Calculated properties

Si3GeSn2 in No. 156, neutral germanium self-interstitial, 24-atom simulation cell | GGA-PBEsol | maximum atomic displacement in the host lattice 1.838 Å
CuAu-I-type NiMn | GGA-PBE | cell parameter a 2.890 Å | c-axis length 2.980 Å | density 7.581 g/cm^3 | average distance from each atom to its closest neighbor 2.529 Å | minimum atomic pair distance r_min 2.529 Å [lab value: a = 2.6, c = 3.55 Å (L1_0, small primitive tetragonal cell)]